DFT results

r²SCAN+rVV10 predicts that K4S11Ta2 (P-1, No. 2) has a stiffness coefficient c45 of 0.3 GPa, a stiffness coefficient c46 of -1.5 GPa and a stiffness coefficient c56 of 0.3 GPa.
DFT (r2SCAN) predicts that CaGa4Pd6 (P-6m2, No. 187) has a stiffness coefficient c11 of 194 GPa, a stiffness coefficient c12 of 105 GPa, a stiffness coefficient c13 of 109 GPa, a stiffness coefficient c33 of 180 GPa and a stiffness coefficient c44 of 59.7 GPa.
r²SCAN+rVV10 gives CaBi3S6 (P21/m) a stiffness coefficient c44 of 12.4 GPa, a stiffness coefficient c55 of 10.1 GPa, a stiffness coefficient c66 of 18.9 GPa, a stiffness coefficient c15 of 2.3 GPa, a stiffness coefficient c25 of 2.2 GPa and a stiffness coefficient c35 of 5.2 GPa.
DFT (r2SCAN) predicts that Hf2N3Y2 (C2/m, No. 12) has a stiffness coefficient c46 of 1.9 GPa.
r²SCAN+U gives Fe8O9 (P-1, No. 2) a stiffness coefficient c45 of 1.3 GPa, a stiffness coefficient c46 of -2.7 GPa and a stiffness coefficient c56 of 0.4 GPa.
DFT (r2SCAN) gives CaRu2Al9 (P6/mmm) a stiffness coefficient c11 of 229 GPa, a stiffness coefficient c12 of 61.7 GPa, a stiffness coefficient c13 of 54.7 GPa, a stiffness coefficient c33 of 94.6 GPa and a stiffness coefficient c44 of 78.2 GPa.
r²SCAN+rVV10 predicts that C20H18N4 (P-1) has a stiffness coefficient c44 of 13.4 GPa, a stiffness coefficient c55 of 7.0 GPa, a stiffness coefficient c66 of 4.9 GPa, a stiffness coefficient c14 of 3.1 GPa, a stiffness coefficient c15 of 1.1 GPa and a stiffness coefficient c16 of 0.2 GPa.
DFT (r2SCAN) gives In4Pd2Zn (R-3m, No. 166) a stiffness coefficient c11 of 86.4 GPa, a stiffness coefficient c12 of 66.0 GPa, a stiffness coefficient c13 of 60.4 GPa, a stiffness coefficient c33 of 126 GPa, a stiffness coefficient c44 of 23.6 GPa and a stiffness coefficient c14 of -3.5 GPa.
r²SCAN+U predicts that NiO11P4 (P-1, No. 2) has a stiffness coefficient c44 of 42.6 GPa, a stiffness coefficient c55 of 41.7 GPa, a stiffness coefficient c66 of 28.3 GPa, a stiffness coefficient c14 of 1.6 GPa, a stiffness coefficient c15 of 3.5 GPa and a stiffness coefficient c16 of -4.5 GPa.
DFT (r2SCAN) gives AgZnF4 (P21/c) a stiffness coefficient c46 of -19.7 GPa.
r²SCAN+rVV10 predicts that Ba2Bi4CaIn2 (C2/m, No. 12) has a stiffness coefficient c46 of 2.9 GPa.
r²SCAN+rVV10 gives FO6STc (P21/c, No. 14) a stiffness coefficient c46 of 1.3 GPa.
DFT (r2SCAN) predicts that Mg3Hf2NbN6 (C2/m) has a stiffness coefficient c44 of 134 GPa, a stiffness coefficient c55 of 175 GPa, a stiffness coefficient c66 of 169 GPa, a stiffness coefficient c15 of -3.1 GPa, a stiffness coefficient c25 of 14.3 GPa and a stiffness coefficient c35 of 38.8 GPa.
DFT (r2SCAN) predicts that Ca3Si3O8(OH)2 (P-1) has a stiffness coefficient c11 of 172 GPa, a stiffness coefficient c12 of 26.4 GPa, a stiffness coefficient c13 of 56.0 GPa, a stiffness coefficient c22 of 152 GPa, a stiffness coefficient c23 of 42.4 GPa and a stiffness coefficient c33 of 190 GPa.
DFT (r2SCAN) predicts that FeHfP (Pnma, No. 62) has a stiffness coefficient c11 of 320 GPa, a stiffness coefficient c12 of 146 GPa, a stiffness coefficient c13 of 80.2 GPa, a stiffness coefficient c22 of 294 GPa, a stiffness coefficient c23 of 115 GPa and a stiffness coefficient c33 of 261 GPa.
DFT (r2SCAN) predicts that Mo4Nd2O15 (P-1, No. 2) has a stiffness coefficient c44 of 18.0 GPa, a stiffness coefficient c55 of 14.0 GPa, a stiffness coefficient c66 of 22.3 GPa, a stiffness coefficient c14 of -0.4 GPa, a stiffness coefficient c15 of 15.1 GPa and a stiffness coefficient c16 of -11.9 GPa.
DFT (r2SCAN) predicts that GdC6N9 (Cmcm) has a stiffness coefficient c44 of 6.5 GPa, a stiffness coefficient c55 of 20.5 GPa and a stiffness coefficient c66 of 16.7 GPa.
r²SCAN+U predicts that MgCrF4 (C2/c) has a stiffness coefficient c11 of 172 GPa, a stiffness coefficient c12 of 33.7 GPa, a stiffness coefficient c13 of 63.5 GPa, a stiffness coefficient c22 of 58.4 GPa, a stiffness coefficient c23 of 39.2 GPa and a stiffness coefficient c33 of 150 GPa.
DFT (r2SCAN) predicts that Ba2Cu2F7 (P-1) has a stiffness coefficient c44 of 19.5 GPa, a stiffness coefficient c55 of 14.7 GPa, a stiffness coefficient c66 of 21.6 GPa, a stiffness coefficient c14 of 0.1 GPa, a stiffness coefficient c15 of 2.5 GPa and a stiffness coefficient c16 of 1.6 GPa.
r²SCAN+rVV10 gives BiLa6S4 (Cmcm, No. 63) a stiffness coefficient c11 of 112 GPa, a stiffness coefficient c12 of 58.1 GPa, a stiffness coefficient c13 of 47.8 GPa, a stiffness coefficient c22 of 92.2 GPa, a stiffness coefficient c23 of 56.0 GPa and a stiffness coefficient c33 of 111 GPa.
r²SCAN+rVV10 gives DyAgTe2 (P-421m) a stiffness coefficient c11 of 71.0 GPa, a stiffness coefficient c12 of 34.4 GPa, a stiffness coefficient c13 of 39.4 GPa, a stiffness coefficient c33 of 65.8 GPa, a stiffness coefficient c44 of 28.1 GPa and a stiffness coefficient c66 of 39.7 GPa.
r²SCAN+rVV10 predicts that InSbS2 (R-3m) has a stiffness coefficient c11 of 92.9 GPa, a stiffness coefficient c12 of 42.8 GPa, a stiffness coefficient c13 of 34.8 GPa, a stiffness coefficient c33 of 230 GPa, a stiffness coefficient c44 of 5.6 GPa and a stiffness coefficient c14 of 2.2 GPa.
DFT (r2SCAN) gives C5HfZr5 (C2/m, No. 12) a stiffness coefficient c44 of 135 GPa, a stiffness coefficient c55 of 146 GPa, a stiffness coefficient c66 of 134 GPa, a stiffness coefficient c15 of 0.1 GPa, a stiffness coefficient c25 of -2.1 GPa and a stiffness coefficient c35 of 1.7 GPa.
DFT (r2SCAN) gives TbIrSi (Pnma) a stiffness coefficient c44 of 107 GPa, a stiffness coefficient c55 of 84.0 GPa and a stiffness coefficient c66 of 90.5 GPa.
r²SCAN+U predicts that AlCoO3 (R-3, No. 148) has a stiffness coefficient c11 of 478 GPa, a stiffness coefficient c12 of 165 GPa, a stiffness coefficient c13 of 158 GPa, a stiffness coefficient c33 of 447 GPa, a stiffness coefficient c44 of 177 GPa and a stiffness coefficient c14 of -1.3 GPa.
DFT (r2SCAN) predicts that Al2La3Sn2 (Immm, No. 71) has a stiffness coefficient c11 of 130 GPa, a stiffness coefficient c12 of 40.4 GPa, a stiffness coefficient c13 of 29.6 GPa, a stiffness coefficient c22 of 82.7 GPa, a stiffness coefficient c23 of 34.7 GPa and a stiffness coefficient c33 of 130 GPa.
DFT (r2SCAN) predicts that SrPt3Zn2 (P6/mmm) has a stiffness coefficient c11 of 214 GPa, a stiffness coefficient c12 of 76.5 GPa, a stiffness coefficient c13 of 99.0 GPa, a stiffness coefficient c33 of 247 GPa and a stiffness coefficient c44 of 61.4 GPa.
r²SCAN+rVV10 predicts that AuCuIn2Te4 (I-4, No. 82) has a stiffness coefficient c16 of 0.1 GPa.
r²SCAN+rVV10 gives CH5MnO4P (Pnma, No. 62) (remark: elastically unstable) a stiffness coefficient c11 of 24.0 GPa, a stiffness coefficient c12 of 7.6 GPa, a stiffness coefficient c13 of 8.1 GPa, a stiffness coefficient c22 of 82.3 GPa, a stiffness coefficient c23 of 19.9 GPa and a stiffness coefficient c33 of 74.0 GPa.
r²SCAN+U gives La3YFe4O12 (Pm) a stiffness coefficient c46 of -3.0 GPa.
DFT (r2SCAN) predicts that Mg2PdRh (Fm-3m, No. 225) has a stiffness coefficient c11 of 184 GPa, a stiffness coefficient c12 of 85.4 GPa and a stiffness coefficient c44 of 72.6 GPa.
r²SCAN+rVV10 gives Bi2MgNa2Sr (Pmc21, No. 26) a stiffness coefficient c44 of 15.3 GPa, a stiffness coefficient c55 of 21.9 GPa and a stiffness coefficient c66 of 6.9 GPa.